Calculated properties

We ran r2SCAN+U on barium terbium tungsten oxide (Ba2TbWO6) (C2/m, no. 12) and found that its formation energy is -3.2 eV per atom.
When potassium lithium lanthanum chloride (KLi2LaCl6) (R3, no. 146) is calculated with r2SCAN+rVV10, the formation energy is -2.4 eV per atom.